Calculated properties

ErSm₃O₆ in Ia-3
functional: r2SCAN
electronic permittivity by r2SCAN: 3.88

BaSiN2 in Cmce
functional: r2SCAN
electronic permittivity by r2SCAN: 4.90

ordered CdTe$_{0.2}$S$_{0.8}$ in I$\bar{4}$m2, No. 119
functional: r2SCAN
electronic permittivity by r2SCAN: 6.04

chalcopyrite Ga$_{0.5}$Al$_{0.5}$P
functional: r2SCAN
electronic permittivity by r2SCAN: 8.29

InGeTe$_{3}$ in R$\bar{3}$, No. 148
functional: r2SCAN
electronic permittivity by r2SCAN: 10.72

Sc$_{3}$BO$_{6}$ in Pnma, No. 62
functional: r2SCAN
electronic permittivity by r2SCAN: 3.94

BaTiSi$_{3}$O$_{9}$ in P$\bar{6}$c2, No. 188
functional: r2SCAN
electronic permittivity by r2SCAN: 3.13

Zn$_{2}$SiS$_{4}$ in I$\bar{4}$2m, No. 121
functional: r2SCAN
electronic permittivity by r2SCAN: 5.12

Ag$_{3}$PSe$_{4}$ in Pmn2$_{1}$, No. 31
functional: r2SCAN
electronic permittivity by r2SCAN: 8.44

Sr$_{2}$CaP$_{2}$ in Cmc2$_{1}$, No. 36
functional: r2SCAN
electronic permittivity by r2SCAN: 6.35

tetragonal Y$_{2}$Ge$_{2}$O$_{7}$
functional: r2SCAN
electronic permittivity by r2SCAN: 3.49

CdSnP$_{2}$ chalcopyrite
functional: r2SCAN
electronic permittivity by r2SCAN: 10.58
expt.: electronic permittivity 10 (chalcopyrite)